{"formula": "structurally amorphous Ti₄₅Al₃₀O₂₅", "case": "melt-quenched", "xc": "DFT (PBEsol)", "remark": "a learned potential made the glass", "typical O–O nearest-neighbor distance [angstrom]": 2.58, "characteristic distance from O to its nearest Al neighbour [angstrom]": 3.18, "characteristic distance from O to its nearest Ti neighbour [angstrom]": 1.97, "typical Al–Al nearest-neighbor distance [angstrom]": 2.61, "characteristic distance from Al to its nearest Ti neighbour [angstrom]": 2.69, "typical Ti–Ti nearest-neighbor distance [angstrom]": 2.79}
{"formula": "structurally amorphous Ti₅₄Si₃₆O₁₀", "case": "melt-quenched", "xc": "DFT (PBEsol)", "remark": "a learned potential made the glass", "typical O–O nearest-neighbor distance [angstrom]": 2.63, "characteristic distance from O to its nearest Si neighbour [angstrom]": 3.02, "characteristic distance from O to its nearest Ti neighbour [angstrom]": 1.95, "typical Si–Si nearest-neighbor distance [angstrom]": 2.44, "characteristic distance from Si to its nearest Ti neighbour [angstrom]": 2.50, "typical Ti–Ti nearest-neighbor distance [angstrom]": 2.78}
{"formula": "structurally amorphous Ti₃₀Si₄₅O₂₅", "case": "melt-quenched", "xc": "DFT (PBEsol)", "remark": "its elements have begun to separate, so it may depend on the cell's size; a learned potential made the glass", "typical O–O nearest-neighbor distance [angstrom]": 2.56, "characteristic distance from O to its nearest Ti neighbour [angstrom]": 1.91, "characteristic distance from O to its nearest Si neighbour [angstrom]": 2.98, "typical Ti–Ti nearest-neighbor distance [angstrom]": 2.93, "characteristic distance from Ti to its nearest Si neighbour [angstrom]": 2.57, "typical Si–Si nearest-neighbor distance [angstrom]": 2.38}
{"formula": "structurally amorphous Ti₅₄N₃₆O₁₀", "case": "melt-quenched", "xc": "DFT (PBEsol)", "remark": "one sample is partly crystalline; a learned potential made the glass", "typical O–O nearest-neighbor distance [angstrom]": 2.71, "characteristic distance from O to its nearest N neighbour [angstrom]": 2.68, "characteristic distance from O to its nearest Ti neighbour [angstrom]": 1.95, "typical N–N nearest-neighbor distance [angstrom]": 2.74, "characteristic distance from N to its nearest Ti neighbour [angstrom]": 1.99, "typical Ti–Ti nearest-neighbor distance [angstrom]": 2.72}